DFT results

Within PBEsol on r²SCAN geometries, zinc impurity atoms dissolved in hexagonal tantalum nitride (space group P-6m2, no. 187) (chemical potentials bounded by the elemental phases or spontaneous vacancy formation, competing compounds not considered) (remark: not checked against measurements) is found to have an equilibrium activation energy of diffusion as an interstitial, from its most stable site (Ta-rich) of 8.39 eV and an equilibrium activation energy of diffusion as an interstitial, from its most stable site (N-rich) of 11.05 eV.
Within DFT-r2SCAN, rhodium impurity atoms dissolved in cubic hafnium carbide (space group Fm-3m, no. 225) (chemical potentials bounded by the elemental phases or spontaneous vacancy formation, competing compounds not considered) (remark: not checked against measurements) is found to have an equilibrium activation energy of diffusion as an interstitial, from its most stable site (Hf-rich) of 5.47 eV and an equilibrium activation energy of diffusion as an interstitial, from its most stable site (C-rich) of 6.64 eV.
Dissolved Ir in Ni2Si (space group Pnma) (rich limits set by the pure elements or spontaneous vacancies, ignoring other compounds) was studied in PBEsol on r²SCAN geometries (remark: not checked against measurements; the whole cell distorts, so it may depend on the cell's size; this route is in doubt), where its equilibrium activation energy of diffusion as an interstitial, from its most stable site (Ni-rich) equals 4.89 eV and its equilibrium activation energy of diffusion as an interstitial, from its most stable site (Si-rich) equals 5.83 eV.
Within optB86b-vdW on r²SCAN geometries, dissolved Ga in TaSi2 (space group P6222) (rich limits set by the pure elements or spontaneous vacancies, ignoring other compounds) (remark: not checked against measurements) is found to have an equilibrium activation energy of diffusion as an interstitial, from its most stable site (Ta-rich) of 5.23 eV and an equilibrium activation energy of diffusion as an interstitial, from its most stable site (Si-rich) of 4.55 eV.
Gallium impurity atoms dissolved in hexagonal vanadium nitride (space group P-6m2, no. 187) (chemical potentials bounded by the elemental phases or spontaneous vacancy formation, competing compounds not considered) was studied in optB86b-vdW on r²SCAN geometries (remark: not checked against measurements), where its equilibrium activation energy of diffusion as an interstitial, from its most stable site (V-rich) equals 7.60 eV and its equilibrium activation energy of diffusion as an interstitial, from its most stable site (N-rich) equals 10.34 eV.
Chromium impurity atoms dissolved in cubic cobalt disilicide (space group Fm-3m, no. 225) (chemical potentials bounded by the elemental phases or spontaneous vacancy formation, competing compounds not considered) was studied in optB86b-vdW on r²SCAN geometries (remark: not checked against measurements), where its equilibrium activation energy of diffusion as an interstitial, from its most stable site (Co-rich) equals 3.11 eV and its equilibrium activation energy of diffusion as an interstitial, from its most stable site (Si-rich) equals 3.11 eV.
Within DFT-r2SCAN, dissolved Os in Nb2N (space group P-31m) (rich limits set by the pure elements or spontaneous vacancies, ignoring other compounds) (remark: not checked against measurements) is found to have an equilibrium activation energy of diffusion as an interstitial, from its most stable site (Nb-rich) of 4.69 eV and an equilibrium activation energy of diffusion as an interstitial, from its most stable site (N-rich) of 6.27 eV.
Within optB86b-vdW on r²SCAN geometries, tin impurity atoms dissolved in orthorhombic molybdenum mononitride (space group Pnma, no. 62) (chemical potentials bounded by the elemental phases or spontaneous vacancy formation, competing compounds not considered) (remark: not checked against measurements; the perfect host can distort, which makes this less sure; this route is in doubt) is found to have an equilibrium activation energy of diffusion as an interstitial, from its most stable site (Mo-rich) of 9.59 eV and an equilibrium activation energy of diffusion as an interstitial, from its most stable site (N-rich) of 10.67 eV.